First-principles data

[DD-PBE0 on HSE06 geometries] m-hafnium oxide, Au interstitial defect, charge +2, spin 1/2, about Ci symmetry, nucleus: Hf with 7 O at 2.02 to 2.32 Å, 3.32 Å from the atom with the most spin, mean of 2 alike (remark: hardly checked against measurements for such a metal; this charge is never the stable one; the isotropic part lacks core polarization): isotropic component of the ¹⁷⁷Hf hyperfine tensor = -3.28 MHz, dipolar ¹⁷⁷Hf hyperfine coupling constant T (A∥ = a_iso + 2T) = -0.10 MHz
[hybrid DFT (HSE06)] ordered Hf0.5Zr0.5O2 [Pc], F-vacancy pair (F_O–V_O), polar orthorhombic phase, Hf and Zr in alternate (001) planes, charge 0, spin 1/2, on the O site with 2 Hf and 1 Zr at a mean 2.11 Å and the O site with 2 Hf and 2 Zr at a mean 2.19 Å, about C1 symmetry, nucleus: Hf with 6 O at 2.07 to 2.38 Å, 3.27 Å from the atom with the most spin (remark: hardly checked against measurements for such a metal; the orbital term is left out, and may be large; the isotropic part lacks core polarization): isotropic component of the ¹⁷⁷Hf hyperfine tensor = -5.16 MHz, dipolar ¹⁷⁷Hf hyperfine coupling constant T (A∥ = a_iso + 2T) = 3.48 MHz
[hybrid DFT (HSE06)] hafnium silicate [I41/amd], Hf vacancy, charge -1, spin 1/2, about C1 symmetry, nucleus: Hf with 8 O at 2.09 to 2.28 Å, 4.23 Å from the atom with the most spin (remark: this charge is never the stable one; the isotropic part lacks core polarization): isotropic component of the ¹⁷⁷Hf hyperfine tensor = -1.21 MHz, dipolar ¹⁷⁷Hf hyperfine coupling constant T (A∥ = a_iso + 2T) = 0.13 MHz